gas-phase reaction B(NH2)2(NMe2) → B(NH2)2 + NMe2 | ωB97M-V//PBE0-D3(BJ) (remark: not checked against measurements) | bond dissociation enthalpy at 298 K: 472.1 kJ/mol | free energy change ΔG for the reaction at 298 K, 1 bar: 418 kJ/mol | free energy change ΔG for the reaction at 500 K, 1 bar: 381 kJ/mol | free energy change ΔG for the reaction at 700 K, 1 bar: 345 kJ/mol
the gas-phase reaction Sn(EtCp)2 → Sn(EtCp) + EtCp | ωB97M-V//PBE0-D3(BJ) (remark: not checked against measurements) | bond dissociation enthalpy at 298 K: 261.1 kJ/mol | free energy change ΔG for the reaction at 298 K, 1 bar: 200 kJ/mol | free energy change ΔG for the reaction at 500 K, 1 bar: 156 kJ/mol | free energy change ΔG for the reaction at 700 K, 1 bar: 113 kJ/mol
gas-phase reaction NiF2 → NiF + F | ωB97M(2)//PBE0-D3(BJ) (remark: the program warned about an electronic state) | bond dissociation enthalpy at 298 K: 470.3 kJ/mol
gas-phase reaction InH2(NCO) → InH2 + NCO | r2SCAN-D4//PBE0-D3(BJ) (remark: not checked against measurements) | bond dissociation enthalpy at 298 K: 381.0 kJ/mol
the gas-phase reaction MgCp2(NMe3) → MgCp2 + NMe3 | PBE0-D3(BJ) (remark: not checked against measurements) | bond dissociation enthalpy at 298 K: 15.7 kJ/mol | reaction entropy change at 298 K, 1 bar: 153 J/(mol K)
gas-phase reaction V(SiMe3)4 → V(SiMe3)3 + SiMe3 | PBE0-D3(BJ) (remark: not checked against measurements) | bond dissociation enthalpy at 298 K: 159.1 kJ/mol | reaction entropy change at 298 K, 1 bar: 165 J/(mol K)
the gas-phase reaction Ti(MeCp)Et3 → Ti(MeCp)Et2 + Et | CCSD(T)//PBE0-D3(BJ) | bond dissociation enthalpy at 298 K: 225.0 kJ/mol
gas-phase reaction FeCpI(CO)2 → FeCp(CO)2 + I | ωB97M-V//PBE0-D3(BJ) (remark: unsure, as CCSD(T) disagrees) | bond dissociation enthalpy at 298 K: 188.3 kJ/mol | free energy change ΔG for the reaction at 298 K, 1 bar: 146 kJ/mol | free energy change ΔG for the reaction at 500 K, 1 bar: 116 kJ/mol | free energy change ΔG for the reaction at 700 K, 1 bar: 86 kJ/mol